Computed values

Within DFT-r2SCAN, the Ca-S pair (Ca$_\text{Hf}$–S$_\text{O}$) in monoclinic HfO$_{2}$ (in its lowest form at each charge) (remark: not checked against measurements) is found to have a relaxation volume ΔV$_{rel}$ of the -2 charge state, Fermi energy at the valence band edge of 11.8 Å³, a relaxation volume of the defect with charge -2, electron chemical potential at the CBM of 10.1 Å³, a rate of change of the formation energy with equibiaxial tensile strain in (001), charge -2, Fermi level at the top of the valence band of -471 meV/% and a rate of change of formation energy with axial tensile strain, stress applied along [100] only, charge -2, electron chemical potential at the valence band maximum of -128 meV/%.
Within ωB97M-V//r2SCAN+rVV10 with a CCSD(T) cluster correction, the etch step (*O)3Si(OH) + HF(g) + NH3(g) → (*O)2SiF(OH) + *OH + NH3(g) (HF breaking the Si-O back bond, with NH3 as the proton's relay) on α-cristobalite SiO2(101) with 4.9 single silanols per nm² (1.63 nm² cell) (remark: not checked against measurements; a better way to the gas may need less; the product is barely a minimum) is found to have a desorption energy of the volatile product of 0.54 eV.